Simulation summary

| Crystal | Space group | System | Functional | Calculated E<sub>g</sub> of the Na-free host [eV] |
|---|---|---|---|---|
| Na<sub>2</sub>MnSO<sub>4</sub>F<sub>2</sub> | P-1 | element: Na | r²SCAN | 0.94 |
| NaMn4O8 | C2/m | element: Na | r²SCAN+U | 2.24 |